First-principles data

crystal & symmetry & case & method & a-axis lattice constant [Å] & b-axis lattice constant [Å] & c-axis length [Å] & ⟨d⟩ from the doped site to its 13 NNs [Å] & relative change in volume per atom [%] \\
\hline
LaY2Ni4Zn2 & C2/m & substitutional titanium impurity at the yttrium site (Ti_Y), 1 in 8 & DFT-r2SCAN & 9.665 & 4.137 & 8.059 & 2.976 & -1.858 \\